At the r2SCAN shifted to the HSE06 gap level, cubic TaGaBa2O6 in Fm-3m, No. 225 shows an onset of direct absorption at 10 per μm of 5.95 eV, a direct absorption at 589 nm of 0.00 per μm and an efficiency of an ideal solar cell 0.5 μm thick by direct absorption of 0.0 %. At the r2SCAN+rVV10 shifted to the HSE06 gap level, elpasolite ErNaCs2Br6 shows an onset of direct absorption at 10 per μm of 5.98 eV, a direct absorption at 589 nm of 0.00 per μm and an efficiency of an ideal solar cell 0.5 μm thick by direct absorption of 0.0 %. According to r2SCAN shifted to the HSE06 gap, monoclinic RhCuSr3O6 in C2/c, No. 15 has an onset of direct absorption at 10 per μm of 1.69 eV and an efficiency of an ideal solar cell 0.5 μm thick by direct absorption of 26.7 %. At the r2SCAN+rVV10 shifted to the HSE06 gap level, cubic ScNaRb2Br6 in Fm-3m, No. 225 shows an onset of direct absorption at 10 per μm of 4.90 eV, a direct absorption at 589 nm of 0.00 per μm and an efficiency of an ideal solar cell 0.5 μm thick by direct absorption of 0.0 %. At the r2SCAN+U shifted to the HSE06 gap level, cubic CrLiO2 in Fd-3m, No. 227 shows an onset of direct absorption at 10 per μm of 5.33 eV, a direct absorption at 589 nm of 0.00 per μm and an efficiency of an ideal solar cell 0.5 μm thick by direct absorption of 0.0 %. At the r2SCAN shifted to the HSE06 gap level, cubic ReCs2F6 in Fm-3m, No. 225 shows an onset of direct absorption at 10 per μm of 8.32 eV, a direct absorption at 589 nm of 0.00 per μm and an efficiency of an ideal solar cell 0.5 μm thick by direct absorption of 0.0 %. At the r2SCAN+U+rVV10 shifted to the HSE06 gap level, Cs2MgMnCl6 in Fm-3m shows an onset of direct absorption at 10 per μm of 6.10 eV, a direct absorption at 589 nm of 0.00 per μm and an efficiency of an ideal solar cell 0.5 μm thick by direct absorption of 0.0 %. According to r2SCAN+rVV10 shifted to the HSE06 gap, cubic Si3Cl8 in F-43c, No. 219 has an onset of direct absorption at 10 per μm of 5.90 eV, a direct absorption at 589 nm of 0.00 per μm and an efficiency of an ideal solar cell 0.5 μm thick by direct absorption of 0.0 %. According to r2SCAN shifted to the HSE06 gap, cubic Ti3La2O9 in I23, No. 197 has an onset of direct absorption at 10 per μm of 4.65 eV, a direct absorption at 589 nm of 0.00 per μm and an efficiency of an ideal solar cell 0.5 μm thick by direct absorption of 0.1 %. At the r2SCAN shifted to the HSE06 gap+SOC level, cubic PbSrCs2F6 in Fm-3m, No. 225 shows an onset of direct absorption at 10 per μm of 5.73 eV, a direct absorption at 589 nm of 0.00 per μm and an efficiency of an ideal solar cell 0.5 μm thick by direct absorption of 0.0 %. At the r2SCAN shifted to the HSE06 gap level, cubic RuYKH6 in F-43m, No. 216 shows an onset of direct absorption at 10 per μm of 4.52 eV, a direct absorption at 589 nm of 0.00 per μm and an efficiency of an ideal solar cell 0.5 μm thick by direct absorption of 0.4 %. At the r2SCAN shifted to the HSE06 gap level, cubic Na3MgC2O6Cl in Fd-3, No. 203 shows an onset of direct absorption at 10 per μm of 7.69 eV, a direct absorption at 589 nm of 0.00 per μm and an efficiency of an ideal solar cell 0.5 μm thick by direct absorption of 0.0 %. According to r2SCAN shifted to the HSE06 gap, cubic PmBa2SbO6 in Fm-3m, No. 225 has an onset of direct absorption at 10 per μm of 6.64 eV, a direct absorption at 589 nm of 0.00 per μm and an efficiency of an ideal solar cell 0.5 μm thick by direct absorption of 0.0 %. According to r2SCAN+rVV10 shifted to the HSE06 gap, Fr2NpBr6 in Fm-3m has an onset of direct absorption at 10 per μm of 4.96 eV, a direct absorption at 589 nm of 0.00 per μm and an efficiency of an ideal solar cell 0.5 μm thick by direct absorption of 0.4 %. According to r2SCAN shifted to the HSE06 gap, cubic YSr2AsO6 in Fm-3m, No. 225 has an onset of direct absorption at 10 per μm of 7.00 eV, a direct absorption at 589 nm of 0.00 per μm and an efficiency of an ideal solar cell 0.5 μm thick by direct absorption of 0.0 %. According to r2SCAN+U+rVV10 shifted to the HSE06 gap, cubic MnSrCs2Cl6 in Fm-3m, No. 225 has an onset of direct absorption at 10 per μm of 6.53 eV, a direct absorption at 589 nm of 0.00 per μm and an efficiency of an ideal solar cell 0.5 μm thick by direct absorption of 0.0 %. According to r2SCAN+U+rVV10 shifted to the HSE06 gap, cubic MnSrRb2Br6 in Fm-3m, No. 225 has an onset of direct absorption at 10 per μm of 5.66 eV, a direct absorption at 589 nm of 0.00 per μm and an efficiency of an ideal solar cell 0.5 μm thick by direct absorption of 0.0 %. At the r2SCAN+U shifted to the HSE06 gap level, cubic FeCsO2 shows an onset of direct absorption at 10 per μm of 5.07 eV, a direct absorption at 589 nm of 0.00 per μm and an efficiency of an ideal solar cell 0.5 μm thick by direct absorption of 0.0 %. According to r2SCAN+U shifted to the HSE06 gap, Rb2LiUCl6 in Fm-3m has an onset of direct absorption at 10 per μm of 3.08 eV, a direct absorption at 589 nm of 0.00 per μm and an efficiency of an ideal solar cell 0.5 μm thick by direct absorption of 4.3 %. At the r2SCAN+rVV10 shifted to the HSE06 gap level, Rb2AuI5 in I4mm shows an onset of direct absorption at 10 per μm of 1.10 eV and an efficiency of an ideal solar cell 0.5 μm thick by direct absorption of 26.0 %. According to r2SCAN shifted to the HSE06 gap, Rb3Rh2O4 in Cmcm has an onset of direct absorption at 10 per μm of 1.58 eV and an efficiency of an ideal solar cell 0.5 μm thick by direct absorption of 30.0 %. At the r2SCAN shifted to the HSE06 gap level, triclinic V3SbP6O24 in P1, No. 1 shows an onset of direct absorption at 10 per μm of 1.85 eV and an efficiency of an ideal solar cell 0.5 μm thick by direct absorption of 20.6 %. According to r2SCAN shifted to the HSE06 gap, filled beta-cristobalite-type CsTaN2 in Fd-3m has an onset of direct absorption at 10 per μm of 3.38 eV, a direct absorption at 589 nm of 0.00 per μm and an efficiency of an ideal solar cell 0.5 μm thick by direct absorption of 3.0 %. According to r2SCAN+rVV10 shifted to the HSE06 gap, cubic InYFr2I6 in Fm-3m, No. 225 has an onset of direct absorption at 10 per μm of 3.79 eV, a direct absorption at 589 nm of 0.00 per μm and an efficiency of an ideal solar cell 0.5 μm thick by direct absorption of 3.6 %.